Simulation summary

Task: estimate the WC result for NaLiSrBr4 (Cm) (at 2 GPa).
Answer: computed band gap 4.25 eV

Q: What does MVS give for NbSb₂ (No. 71)?
A: The computed band gap is 0.00 eV.